Simulation summary

DFT-PBEsol gives a periodically ordered alloy containing 1 Bi_Si per 16 Si lattice sites in Si (No. 227) (Si15Bi (F-43m), uncharged cell, stretched in the [111] direction with all other strains free to relax) a true tensile stress σ at ε = 15% of 15.7 GPa, a true tensile stress σ at ε = 17.5% of 15.7 GPa, a true tensile stress σ at ε = 18.8% of 15.6 GPa and a true tensile stress σ at ε = 20% of 15.0 GPa.
DFT-r2SCAN gives Mo (Im-3m) (under a constant hydrostatic pressure of 8 GPa, in tension along [111], other stresses relaxed, stress and strain counted from the hydrostatic state) a true tensile stress σ at ε = 1% of 2.89 GPa, a true tensile stress σ at ε = 2.5% of 6.95 GPa, a true tensile stress σ at ε = 5% of 12.8 GPa, a true tensile stress σ at ε = 7.5% of 17.7 GPa, a true tensile stress σ at ε = 10% of 21.6 GPa and a true tensile stress σ at ε = 12.5% of 24.5 GPa.
DFT-PBEsol gives a periodically ordered alloy containing 1 Fe_Ga per 8 Ga lattice sites in GaN (No. 186) (wurtzite phase, neutral Ga7FeN8 cell with P3m1 symmetry, under uniaxial tensile stress in the [0001] direction) a true tensile stress σ at ε = 1% of 3.16 GPa, a true tensile stress σ at ε = 2.5% of 7.92 GPa, a true tensile stress σ at ε = 5% of 15.7 GPa, a true tensile stress σ at ε = 7.5% of 22.6 GPa, a true tensile stress σ at ε = 10% of 28.4 GPa and a true tensile stress σ at ε = 12.5% of 32.4 GPa.
RPBE gives GaAs (No. 216) (uniaxial tension along [111] superimposed on a constant hydrostatic pressure of 8 GPa, other stress components relaxed, stress and strain relative to the hydrostatic state) a true tensile stress σ at ε = 25% of 17.5 GPa.